Simulation summary

Calculations on an H atom (of a hydroxyl; nearest O at 0.993 and 1.74 Å; its O has Zn at 2.09 Å (which has 4 O), Ga at 2.11 Å (5 O), In at 2.15 Å (5 O)) at interstitial H (charge +1; as a hydroxyl; nearest metals Zn at 2.5 Å, In at 2.6 Å, Zn at 2.6 Å, Ga at 2.7 Å and Zn at 2.9 Å) in InGaZnO4 (amorphous, low density, 5.53 g/cm³) with r2SCAN (remark: such values missed their lab check, which had only other elements; a learned potential made the glass; the structure isn't a minimum in HSE06; includes a lasting rearrangement of the glass) yield a ²H quadrupolar coupling constant (C_Q) of 0.215 MHz and an asymmetry parameter η of the electric field gradient tensor of 0.07.